DFT results

Task: estimate the DFT (r2SCAN) result for YScCuNi (F-43m, No. 216) (cell parameters taken from YScIrNi).
Answer: mean distance to the nearest neighbour 2.854 Å and mean distance from the Cu site to its 8 nearest neighbours 2.854 Å

Q: What does DFT (r2SCAN) give for LiInF4 (Cmmm, No. 65) (cell parameters taken from LiGaF4)?
A: The mean distance to the nearest neighbour is 1.899 Å and the mean distance from the In site to its 6 nearest neighbours is 2.037 Å.

Task: estimate the DFT (r2SCAN) result for RbAgTl2BrCl3 (Pm, No. 6) (cell parameters taken from RbKTl2BrCl3).
Answer: mean distance to the nearest neighbour 2.907 Å and mean distance from the Ag site to its 6 nearest neighbours 3.154 Å

Task: estimate the r2SCAN+D3(BJ) result for ZrPtS2Se2 (P3m1, No. 156) (cell parameters taken from TiPtS2Se2).
Answer: mean distance to the nearest neighbour 2.493 Å and mean distance from the Zr site to its 6 nearest neighbours 2.589 Å

Q: What does DFT (r2SCAN) give for LaCu3B (Pm-3m) (on the lattice of LaRh3B)?
A: The mean distance to the nearest neighbour is 2.305 Å and the mean distance from the Cu site to its 2 nearest neighbours is 2.129 Å.

Q: What does DFT (r2SCAN) give for Al2BAs3 (I-4m2) (+1.5% biaxial strain in the (001) plane, other dimensions held)?
A: The mean distance to the nearest neighbour is 2.330 Å, the shortest distance from As to its first shell of neighbours is 2.233 Å and the longest distance from As to its first shell of neighbours is 2.440 Å.

Q: What does DFT (r2SCAN) give for Ca3PIBr2 (P4/mmm, No. 123) (cell parameters taken from Ca3AsIBr2)?
A: The mean distance to the nearest neighbour is 2.959 Å and the mean distance from the P site to its 6 nearest neighbours is 3.016 Å.

Task: estimate the DFT (r2SCAN) result for Zn2Al (Cmmm, No. 65) (cell parameters taken from Ag2Al).
Answer: mean distance to the nearest neighbour 2.805 Å and mean distance from the Zn site to its 12 nearest neighbours 2.857 Å

Q: What does r2SCAN+D3(BJ) give for trigonal elemental selenium (+3.38% [0001]/[1-100] shear strain) (remark: doubtful: two programs disagree under rev-vdW-DF2)?
A: The mean distance to the nearest neighbour is 2.382 Å, the shortest distance from Se to its first shell of neighbours is 2.382 Å and the longest distance from Se to its first shell of neighbours is 2.386 Å.

Q: What does DFT (r2SCAN) give for Mg2Cd3Se5 (I-4m2, No. 119) ((001) biaxial strain, ε∥ = +1%, ε⊥ = 0)?
A: The mean distance to the nearest neighbour is 2.626 Å, the shortest distance from Cd to its first shell of neighbours is 2.668 Å and the longest distance from Cd to its first shell of neighbours is 2.672 Å.

Task: estimate the DFT (r2SCAN) result for Al3TiRh4 (P4/mmm, No. 123) (cell parameters taken from Mg3TiRh4).
Answer: mean distance to the nearest neighbour 2.661 Å and mean distance from the Al site to its 8 nearest neighbours 2.663 Å

Task: estimate the DFT (r2SCAN) result for MgZn4Se2Te3 (I-4m2, No. 119) (cell parameters taken from MgCd4Se2Te3).
Answer: mean distance to the nearest neighbour 2.730 Å and mean distance from the Zn site to its 4 nearest neighbours 2.752 Å

Q: What does hybrid DFT (HSE06) give for PbBi2TiO6 (R3) (on the lattice of PbBi2ZrO6)?
A: The mean distance to the nearest neighbour is 2.070 Å and the mean distance from the Ti site to its 6 nearest neighbours is 2.025 Å.

Task: estimate the DFT (r2SCAN) result for zinc-blende beryllium selenide (+3% [001]/[110] shear strain).
Answer: mean distance to the nearest neighbour 2.219 Å, shortest distance from Be to its first shell of neighbours 2.219 Å and longest distance from Be to its first shell of neighbours 2.257 Å

Task: estimate the DFT (r2SCAN) result for RbAg2H3 (Immm) (on the lattice of RbNa2H3).
Answer: mean distance to the nearest neighbour 2.171 Å and mean distance from the Ag site to its 5 nearest neighbours 2.318 Å

Q: What does DFT (r2SCAN) give for Ti4ZnInN2 (P-6m2, No. 187) (-3% [1-100] uniaxial strain, lateral dimensions fixed)?
A: The mean distance to the nearest neighbour is 2.250 Å, the shortest distance from N to its first shell of neighbours is 2.045 Å and the longest distance from N to its first shell of neighbours is 2.080 Å.

Q: What does DFT (r2SCAN) give for LuTiNO2 (I212121) (on the lattice of LaTiNO2)?
A: The mean distance to the nearest neighbour is 2.087 Å and the mean distance from the Lu site to its 5 nearest neighbours is 2.328 Å.

Task: estimate the DFT (r2SCAN) result for Y2GeC (R-3m, No. 166) (cell parameters taken from Y2SnC).
Answer: mean distance to the nearest neighbour 2.711 Å and mean distance from the Ge site to its 12 nearest neighbours 3.464 Å

Task: estimate the DFT (r2SCAN) result for CdBiP (C2, No. 5) (cell parameters taken from CdSbP).
Answer: mean distance to the nearest neighbour 2.492 Å and mean distance from the Bi site to its 4 nearest neighbours 2.908 Å

Q: What does DFT (r2SCAN) give for Ag2HgGeTe4 (I-4, No. 82) ((001) biaxial strain, ε∥ = +1.5%, ε⊥ = 0)?
A: The mean distance to the nearest neighbour is 2.717 Å, the shortest distance from Ge to its first shell of neighbours is 2.644 Å and the longest distance from Ge to its first shell of neighbours is 2.644 Å.

Task: estimate the DFT (r2SCAN) result for monoclinic hafnium(IV) oxide (P2_1/c, No. 14) (remark: doubtful: two programs disagree under PBEsol).
Answer: mean distance to the nearest neighbour 2.066 Å and shortest distance from Hf to its first shell of neighbours 2.033 Å

Q: What does DFT (r2SCAN) give for AuZn3 (P6_3/mmc, No. 194) (cell parameters taken from PdZn3)?
A: The mean distance to the nearest neighbour is 2.679 Å and the mean distance from the Au site to its 12 nearest neighbours is 2.702 Å.

Q: What does DFT (r2SCAN) give for BaGeSb (P-6m2, No. 187) (cell parameters taken from BaGeAs)?
A: The mean distance to the nearest neighbour is 2.956 Å and the mean distance from the Sb site to its 3 nearest neighbours is 2.649 Å.

Task: estimate the DFT (r2SCAN) result for Hg2Be2SSe3 (P3m1, No. 156) (cell parameters taken from Cd2Be2SSe3).
Answer: mean distance to the nearest neighbour 2.315 Å and mean distance from the Hg site to its 4 nearest neighbours 2.575 Å

Q: What does DFT (r2SCAN) give for HfZr2SiC4 (P3m1) (+1.5% biaxial strain in the (11-20) plane, other dimensions held)?
A: The mean distance to the nearest neighbour is 2.090 Å, the shortest distance from Si to its first shell of neighbours is 1.911 Å and the longest distance from Si to its first shell of neighbours is 2.123 Å.

Q: What does DFT (r2SCAN) give for Ca4As2BrI (R-3m, No. 166) (cell parameters taken from Sr4As2BrI)?
A: The mean distance to the nearest neighbour is 3.150 Å and the mean distance from the Ca site to its first shell of neighbours is 3.168 Å.

Q: What does DFT (PBEsol) give for PbMoF6 (R-3m, No. 166) (cell parameters taken from BaMoF6)?
A: The mean distance to the nearest neighbour is 2.043 Å and the mean distance from the Pb site to its 6 nearest neighbours is 2.540 Å.

Q: What does DFT (r2SCAN) give for Mg2SnZn2Te5 (Imm2, No. 44) (cell parameters taken from Cd2SnZn2Te5)?
A: The mean distance to the nearest neighbour is 2.745 Å and the mean distance from the Mg site to its 4 nearest neighbours is 2.813 Å.

Q: What does DFT (r2SCAN) give for B2 nickel monoaluminide (Pm-3m, No. 221) (+4.5% [001]/[110] shear strain)?
A: The mean distance to the nearest neighbour is 2.427 Å, the shortest distance from Ni to its first shell of neighbours is 2.427 Å and the longest distance from Ni to its first shell of neighbours is 2.532 Å.

Task: estimate the DFT (r2SCAN) result for MoSi2-type Au2Al (I4/mmm, No. 139) ((001) biaxial strain, ε∥ = +1%, ε⊥ = 0).
Answer: mean distance to the nearest neighbour 2.755 Å, shortest distance from Al to its first shell of neighbours 2.757 Å and longest distance from Al to its first shell of neighbours 3.378 Å

Q: What does DFT (r2SCAN) give for Be2Sn2P3As (C2, No. 5) ((001) biaxial strain, ε∥ = +2.4%, ε⊥ = 0)?
A: The mean distance to the nearest neighbour is 2.322 Å, the shortest distance from As to its first shell of neighbours is 2.310 Å and the longest distance from As to its first shell of neighbours is 2.310 Å.

Task: estimate the DFT (r2SCAN) result for alpha-V2O5 (Pmmn) (+3% biaxial strain in the (100) plane, other dimensions held).
Answer: mean distance to the nearest neighbour 1.691 Å, shortest distance from O to its first shell of neighbours 1.571 Å and longest distance from O to its first shell of neighbours 2.084 Å